DFT results

We ran SevenNet-l3i5 (machine-learned potential) on W substituting for Zr in HfZrAl4 [F-43m] (1 in 4) and found that its substitution energy is 2.46 eV.